Computed values

crystal, case, functional, remark, result
bare monoclinic-phase HfO2 (-111) substrate, "surface Hf atom (bonded to 6 O, and to F of the adsorbate; 0.9 Å below the adsorbate-free surface's top heavy atom) beside intact adsorbed ClF3, adsorbate coverage of 0.76 per nm²", r2SCAN ΔSCF on r2SCAN+rVV10 geometries, "its lab check passed, but had no case like this; its calibration, in a metal, may not carry over; at best metastable, as a reacted form is lower; less sure for a transition metal in a compound", "Hf 4f7/2 core-level binding energy (CLBE, from the surface's pre-adsorption vacuum level, aligned to one measured peak) 21.53 eV"
low quartz (SiO2), "F_O–H_i center, μ_tot(q = -1) = 1 μB, μ_tot(q = -2) = 0 μB", DD-r2SCAN, it has rearranged away from the named sites; one charge is never the lowest (negative U); the pair isn't bound at some charges; one vibration describes it poorly; such values missed their lab check, Huang–Rhys factor S for relaxation in charge state -1 from the geometry of charge state -2 49; effective vibrational quantum ħΩ at charge -1 along the generalized coordinate Q between charge states -1 and -2 34 meV; Huang–Rhys factor S for relaxation in charge state -2 from the geometry of charge state -1 54; effective vibrational quantum ħΩ at charge -2 along the generalized coordinate Q between charge states -1 and -2 37 meV; emission bandwidth at 0 K for hole capture by a center of charge -2 0.67 eV
Hf lattice diffusion in face-centred cubic Ir, -, RPBE, the same calculation in r2SCAN missed its lab check, energy of substitutional Hf relative to the lowest-energy Hf configuration there 0.00 eV; energy of the Hf_Ir–V_Ir pair relative to the most stable Hf state there 1.42 eV
bond-breaking step CH3CH2OH* → CH2CH2OH* + hydrogen adatom on molybdenum (110) with a preadsorbed CH2CHCH2 density of 2.7 nm⁻², lateral cell area: 1.12 nm², rev-vdW-DF2, this method missed its lab check on clean surfaces' barriers, "activation energy from the adsorbed reactant 0.69 eV; reverse activation barrier from the separately adsorbed products 1.05 eV; E_TS(covered) − E_TS(clean), both relative to the gas phase 0.31 eV"